First-principles data

When Cd2Sn2As3P in C2, monoclinic is calculated with r2SCAN+rVV10, the E_form is -0.17 eV per atom.
When ErCrTeO6 in P-31c, trigonal is calculated with HSE06, the E_form is -2.24 eV per atom.
When Ti8Nb2Os intermetallic in C2/m, monoclinic is calculated with r2SCAN, the E_form is -0.13 eV per atom.
We ran r2SCAN on Cu2MnAl Heusler alloy and found that its E_form is -0.23 eV per atom.